With r²SCAN, we obtain for CuGeAsSe (R3m) a resistivity at 300 K of a square wire 8 nm wide in r2SCAN, with any correction for spin-orbit coupling of 131.8 μΩ cm, a Drude lifetime of the electrons at 300 K in r2SCAN, with any correction for spin-orbit coupling of 35.8 fs, a phonon-limited resistivity at 77 K by Ziman's formula in r2SCAN, with any correction for spin-orbit coupling of 9.44 μΩ cm, a plasma energy in r2SCAN, with any correction for spin-orbit coupling of 1.52 eV, a rise of the phonon-limited resistivity with temperature at 300 K in r2SCAN, with any correction for spin-orbit coupling of 0.364 % per K and a ratio of the highest to the lowest resistivity by direction of 1.90.
With r²SCAN, we obtain for α-ZrSi (Pnma) (spin-orbit: if heavy) a resistivity at 300 K of a square wire 8 nm wide in r2SCAN, with any correction for spin-orbit coupling of 54.4 μΩ cm.
With r²SCAN, we obtain for CoBe8Ga (R-3m) (spin-orbit: if heavy) a resistivity at 300 K of a square wire 8 nm wide in r2SCAN, with any correction for spin-orbit coupling of 37.4 μΩ cm.
Calculations on Mo7N6 (R-3m) (spin-orbit: if heavy) with r²SCAN yield a resistivity at 300 K of a square wire 8 nm wide in r2SCAN, with any correction for spin-orbit coupling of 33.7 μΩ cm.
Calculations on Zr4In2N (I41/amd) with r²SCAN yield a resistivity at 300 K of a square wire 8 nm wide in r2SCAN, with any correction for spin-orbit coupling of 139.7 μΩ cm, a Drude lifetime of the electrons at 300 K in r2SCAN, with any correction for spin-orbit coupling of 10.9 fs, a phonon-limited resistivity at 77 K by Ziman's formula of 22.79 μΩ cm, a plasma energy in r2SCAN, with any correction for spin-orbit coupling of 1.91 eV, a rise of the phonon-limited resistivity with temperature at 300 K in r2SCAN, with any correction for spin-orbit coupling of 0.358 % per K and a ratio of the highest to the lowest resistivity by direction in r2SCAN, with any correction for spin-orbit coupling of 1.14.
With r²SCAN, we obtain for Ti4SiN3 (P63/mmc) a resistivity at 300 K of a square wire 8 nm wide in r2SCAN, with any correction for spin-orbit coupling of 47.7 μΩ cm, a Drude lifetime of the electrons at 300 K in r2SCAN, with any correction for spin-orbit coupling of 7.1 fs, a phonon-limited resistivity at 77 K by Ziman's formula in r2SCAN, with any correction for spin-orbit coupling of 2.96 μΩ cm, a plasma energy in r2SCAN, with any correction for spin-orbit coupling of 4.33 eV, a rise of the phonon-limited resistivity with temperature at 300 K of 0.439 % per K and a ratio of the highest to the lowest resistivity by direction in r2SCAN, with any correction for spin-orbit coupling of 1.11.
With r²SCAN, we obtain for Sc4GeS3 (I4/mmm) a resistivity at 300 K of a square wire 8 nm wide in r2SCAN, with any correction for spin-orbit coupling of 35.4 μΩ cm, a Drude lifetime of the electrons at 300 K in r2SCAN, with any correction for spin-orbit coupling of 10.6 fs, a phonon-limited resistivity at 77 K by Ziman's formula in r2SCAN, with any correction for spin-orbit coupling of 2.43 μΩ cm, a plasma energy in r2SCAN, with any correction for spin-orbit coupling of 4.59 eV, a rise of the phonon-limited resistivity with temperature at 300 K in r2SCAN, with any correction for spin-orbit coupling of 0.383 % per K and a ratio of the highest to the lowest resistivity by direction of 1.03.
With r²SCAN, we obtain for Zr3Si2 (P4/mbm) (spin-orbit: if heavy) a resistivity at 300 K of a square wire 8 nm wide in r2SCAN, with any correction for spin-orbit coupling of 44.7 μΩ cm.
With r²SCAN, we obtain for CrB-type YGe (Cmcm) (spin-orbit: if heavy) a resistivity at 300 K of a square wire 8 nm wide in r2SCAN, with any correction for spin-orbit coupling of 20.3 μΩ cm.
With r²SCAN, we obtain for Na2NiBeGa4As3 (R3m) (spin-orbit: if heavy) a resistivity at 300 K of a square wire 8 nm wide in r2SCAN, with any correction for spin-orbit coupling of 32.3 μΩ cm.
With r²SCAN, we obtain for CsCl-type LiAg (spin-orbit: if heavy) a resistivity at 300 K of a square wire 8 nm wide in r2SCAN, with any correction for spin-orbit coupling of 16.5 μΩ cm.
With r²SCAN, we obtain for Y2ZrNb2B10 (P6mm) (spin-orbit: if heavy) a resistivity at 300 K of a square wire 8 nm wide in r2SCAN, with any correction for spin-orbit coupling of 28.5 μΩ cm.